antiperovskite Ca3SnO (Pm-3m), uniaxial ε_[111] = -4.5%, ε⊥ = 0 by DFT-HSE06 => theoretical smallest direct gap 0.317 eV, energy relative to the unstrained cell 20.51 meV/atom, uniaxial stress, positive in tension -6.804 GPa